Calculated properties

the gas-phase dissociative ionization e⁻ + RuH2F2 → RuH2F + F⁺ + 2 e⁻ | CCSD(T)//ωB97X-D3(BJ) (remark: not checked against measurements; a species has a lower, rearranged form) | reaction threshold energy from thermochemistry at 0 K: 22.24 eV
gaseous ScCp2Cl | PBE0-D3(BJ) | shortest Sc-C bond length (center to ligand): 2.453 angstrom | longest Sc–C distance from central atom to ligand: 2.468 angstrom | Sc-Cl bond length (central atom to ligand): 2.364 angstrom | IAO atomic charge at the Sc centre: 1.29 e | atoms-in-molecules (AIM) charge of the central Sc atom: 1.85 e
reaction Ir(acac)* → Ir(CH3C(O)CC(CH3)O)* + H* on Ir(211), acac: acetylacetonate | RPBE//rev-vdW-DF2 (remark: this method puts whole depositions too far uphill) | reaction energy for separately adsorbed reactants and products: -0.04 eV
added Cu atom in a-SiN:H (H content 20 at.%), charge state +1, EF at midgap, averaged over the lowest-energy site of each cell | DD-PBE0 on r2SCAN geometries (remark: not checked against measurements; the glass is a bond-switching model; the glass settled further in some cells; the guest binds to a flaw of the glass in some cells) | solution energy referenced to the isolated Cu atom: -1.99 eV
platinum dialuminide (PtAl2) (Fm-3m), fluorite structure, uniaxial tension along [110], all other stress components relaxed | DFT-r2SCAN | Pt-Al bond length (most elongated bond of this type) under a tensile strain of 12.5%: 2.709 angstrom | Pt-Al bond length (most elongated bond of this type) under a tensile strain of 15%: 2.750 angstrom | Pt-Al bond length (most elongated bond of this type) under a tensile strain of 17.5%: 2.794 angstrom
Si atom adsorbed on the mixed Si–Zr termination of CrB-type ZrSi(001), unreconstructed | PBEsol + transition-state theory with r2SCAN vibrations (remark: the same calculation in r2SCAN missed its lab check on pure metals' adatoms; this ideal face wouldn't be stable in equilibrium) | base-10 logarithm of the defect diffusion coefficient (cm²/s) parallel to [100] at 300 °C: -11.5
amorphous 10:1:1 indium-gallium-zinc oxide, O atom (neighbours In at 2.03 Å (which has 6 O), In at 2.04 Å (6 O), In at 2.05 Å (6 O); 3.25 Å from the defect) at interstitial H (charge -1; as H on metal; nearest metals In at 1.8 Å, In at 2.1 Å, Ga at 2.9 Å, In at 3.6 Å and In at 3.7 Å) | HSE06 ΔSCF on r2SCAN geometries (remark: not checked against measurements; a learned potential made the glass; usually not the lowest form at this charge; without the cell's charged background, about 0.2 eV higher per unit of positive charge) | EB(O 1s) − ⟨EB(O 1s, defect-free film)⟩: -0.86 eV
amorphous WO3 with 4.1 OH per nm² (a model of tungsten's native oxide), reaction [C4H12NSi]H* + Hf(NMe2)4 → [C4H12NSi]Hf(NMe2)3* + HNMe2 (Hf(NMe2)4 = tetrakis(dimethylamido)hafnium) at a full inhibitor layer of bis(dimethylamino)dimethylsilane (bound by SiMe2(NMe2)2 + 2 H* → SiC4H13N* + C2H7N; 2.0 per nm²), 1.46 nm² cell, gas at 10 Pa | transition-state theory on ωB97M-V//r2SCAN+rVV10 (remark: not checked against measurements; one patch of a glass that a learned potential made; other bonds change too; the reference layer relaxed to a lower form; with estimated vibrations) | Ea for desorption of the gaseous product (Arrhenius, 250 °C): 0.93 eV | log10 of the desorption rate constant of the gaseous product in s⁻¹ at 250 °C: 8.2
monoclinic ZrO2 (P21/c), Au on Zr's site, in its lowest form at each charge | DFT-HSE06 (remark: not checked against measurements) | relaxation volume for q = -1, EF at the VBM: 4.0 Å³ | relaxation volume at charge -1, Fermi level at the bottom of the conduction band: 4.6 Å³ | slope of defect formation energy vs. (001) biaxial tensile strain, charge state -1, Fermi level at VBM: -163 meV/% | formation energy strain slope, uniaxial tension ∥ [100], q = -1, EF − E_VBM = 0: -23 meV/%
the reaction CH3NH2* → CH2NH2* + H* on Al/Co-terminated CoAl(110) | optB88-vdW//rev-vdW-DF2 (remark: the same calculation in rev-vdW-DF2 missed its lab check) | barrier height from the adsorbed reactant to the transition state: 0.89 eV | apparent activation energy relative to the gas-phase reactant: -0.21 eV
Ru (Fm-3m), Al on Ru's site at the coherent twin boundary on (111) | DFT-r2SCAN | aluminum Bader net charge at the nearest site to the fault plane: 2.03 e | distance between aluminum and its closest atom, for Al on the site nearest the fault plane: 2.678 angstrom | aluminum Bader net charge away from the fault (bulk-like site): 1.94 e | shortest interatomic distance to Al at a site far from the fault: 2.716 angstrom | relaxation volume far from the fault: 1.1 Å³
vapor-phase elimination of atomic Cl from SiCl(SH) to give Si(SH) | B2GP-PLYP-D3(BJ)//ωB97X-D3(BJ) (remark: not checked against measurements) | ΔE_diss(0 K): 4.29 eV
HCP Re (0001)/BCC Mo (110) heterostructure, bottom-to-top order, 15:14 surface-cell match, maximum strain 0.7%, 11° twist between close-packed rows of successive crystals | DFT-r2SCAN (remark: this method missed its lab check; an idealized interface) | Wa for Mo over Re: 4.84 J/m2
O vacancy in amorphous In–Zn–O with a cation ratio In:Zn of 2:1, simulation cell of 168 atoms, sample ID 6, Fermi level at the conduction band bottom, energies vs. ½O2 | DFT-HSE06 (remark: a learned potential made the glass; not checked against measurements) | site-minimum formation energy, charge +2: 1.58 eV | site-minimum formation energy, charge 0: 2.29 eV
the reaction Rh(cyclo[CH2CH2CHCHCH2CHCHCH])* → Rh* + cyclo[CH2CH2CHCHCH2CHCHCH]* on Rh(211) | harmonic transition-state theory on optB88-vdW//rev-vdW-DF2 (remark: the same calculation in rev-vdW-DF2 missed its lab check on barriers; the barrier may be too low, as DFT didn't follow the whole path; DFT didn't follow the whole path) | log10(kf/s⁻¹) at 200 °C: 4.8 | log10(kf/s⁻¹) at 300 °C: 6.3 | log10(kf/s⁻¹) at 400 °C: 7.3 | log10 of the backward rate constant in site⁻¹ s⁻¹ at 300 °C and unit coverages: 5.7
oxidation of the Ge–Si bond in GeH2(SiH3)-SiH3 (a cluster model of SiGe) by aqueous H2O2 in the presence of HCl, microsolvated by 3 additional waters, 1 M etchant with its components preassociated, oxidation in a single step | ωB97M-V/C-PCM//B3LYP-D4 (remark: this method missed its lab check; the change with temperature is unreliable; ωB97M-V's barriers for Ge and SiGe are far above those from measured etch rates) | common logarithm of the transition-state theory (TST) rate per bond per second with 1 molar pre-associated etchant at 80 °C: -9.9
gas-phase dissociative electron attachment e⁻ + ZnEt(OtBu) → ZnEt + OtBu⁻ | B2GP-PLYP-D3(BJ)//ωB97X-D3(BJ) (remark: not checked against measurements) | reaction threshold energy from thermochemistry at 0 K: 2.02 eV
gas-phase dissociation Al(EtCp)Me → AlMe + EtCp | PBE0-D3(BJ)//ωB97X-D3(BJ) (remark: not checked against measurements) | ΔE_diss(0 K): 2.08 eV
Si-terminated C54 TiSi2(010) with one adsorbed H atom per cell, cut with its top layer 0.72 Å above the next (Ti) layer, 163 Å² surface cell, with a the shortest axis and c the longest | PBEsol + Boltzmann transport (remark: the same calculation in r2SCAN missed its lab check on pure metals; the bare face reconstructs in this cell) | drift-momentum loss fraction 1 − p on electron scattering (specular = 0): 0.530 | thickness-normalized surface resistivity contribution, Δρ·t per surface, thick film, current-direction average: 10.26 μΩ cm nm | thickness-normalised excess resistivity Δρ·d for one surface of a thick film, current in the [100] direction: 7.30 μΩ cm nm | thickness-normalised excess resistivity Δρ·d for one surface of a thick film, current in the [001] direction: 13.37 μΩ cm nm | diffuse scattering cross-section per defect, σ_diff: 17.6 Å² | excess ρ·t over the clean surface for a normalized defect density of 1 nm⁻²: 3.40 μΩ cm nm
gaseous SnEt3⁺, singlet, cation of: triethyltin | ωB97X-D3(BJ) | ZPE correction: 5.329 eV
otherwise H-covered Si(001)-2×1, reaction SnH3* → SnH* + H2(g) (elimination from an adsorbed fragment; the group's H leaves with one of its own H atoms) at the two atoms of one dimer (Ge-SnH3 and Ge-H), 2.36 nm² cell | HSE06-D3(BJ)//r2SCAN+rVV10 (remark: not checked against measurements; a higher saddle may lie on the way; the surface rearranged as it relaxed) | activation energy Ea: 1.40 eV | Ea,rev (from adsorbed products): 0.85 eV
protolytic elimination of HF from MoF6 + HCOOH to form Mo(HCOO)F5 in the gas phase | r2SCAN-D4//ωB97X-D3(BJ) (remark: the same calculation in ωB97M-V missed its lab check on transition metals' reaction enthalpies) | enthalpy change of the reaction at 298 K: 41.9 kJ mol⁻¹
amorphous In-Ga-Zn oxide (In:Ga:Zn = 2:1:3), In atom (bonded to 6 O at 2.03 to 2.39 Å), defect-free, quenched sample 2 | HSE06 on r2SCAN geometries (remark: such values missed their lab check, which had only other elements; a learned potential made the glass; the sign means little, as η is near 1) | ¹¹⁵In NMR quadrupolar coupling parameter C_Q: 219 MHz
beta-trisilicon tetranitride, Se_N, on N bonded to 3 Si at 1.74 Å on average, magnetization 0 μB per cell at charge +1 and 1 μB per cell at charge 0, not the lowest-energy form at charge 0 | DD-r2SCAN (remark: one charge is never the lowest (negative U); such values missed their lab check) | E_abs for electron photoemission to the conduction band from q = 0 (vertical): 3.69 eV | vertical transition energy for radiative hole capture, initial charge state 0: 3.26 eV